Simulation summary

crystal, system, method, remark, "core-level Ru 3d5/2 binding energy (from the Fermi level, calibrated to one measured line) [eV]", core-level Ru 3d5/2 binding-energy shift (relative to the substrate's own line) [eV]
bare (0001)-oriented ruthenium surface, "surface Ru atom (bonded to 9 Ru, and to Cl of the adsorbate; level with the adsorbate-free surface's top heavy atom; one of 2 alike) beside intact adsorbed SiMeCl3, θ = 0.99 nm⁻²", PBEsol ΔSCF on r2SCAN+rVV10 geometries, "its lab check passed, but had no case like this; at best metastable, as a reacted form is lower", 279.73, -0.26